compound; functional; remark; ΔEf (vs. CH4(g), H2O(g), H2(g)) [eV]
CH2OH adsorbed on Rh(211); rev-vdW-DF2; this method missed its lab check; 0.56